Calculated properties

TiNiSi4 [Amm2, #38] (at 2 gigapascals) was studied in PBE, where its density of states within about 0.2 eV of the Fermi energy equals 0.557 states/eV per atom.